Calculated properties

DFT-PBE gives the (110) surface plane of CoPtAl$_2$ intermetallic (P4/mmm, no. 123) (film thickness 4.2 Å) a work function φ of 4.91 eV.
DFT-PBE predicts that phosphorus replacing selenium (next to 3 Sb) in a sheet of InSbSe$_3$ (8.33% P doping) has a thickness between the outermost atoms of 6.729 angstrom, an average distance from the dopant site to its 3 nearest neighbors of 2.641 angstrom and a change in the in-plane area per atom of -1.817 %.